## InGaZnO$_{4}$ (amorphous, low density, 5.53 g/cm³), O atom (bonded to 1 In, 1 Ga and 1 Zn; 3.41 Å from the defect) at an O vacancy (charge 0; the missing O was bonded to 1 In, 1 Ga and 2 Zn; nearest metals In at 1.9 Å, Zn at 2.0 Å, Zn at 2.2 Å, Ga at 2.3 Å and Zn at 3.6 Å)
r²SCAN results
remark: not checked against measurements; a learned potential made the glass; with the core hole its sign may differ
O 1s XPS binding energy shift (initial-state approximation) referenced to the mean of all O sites in the defect-free film: -0.09 eV
O 1s BE shift (initial state only, same atom, defective minus pristine): 0.12 eV